DFT results

Within r2SCAN, Ca3CuAg [P2_1/m, no. 11] is found to have a volume of 28 Å³/atom.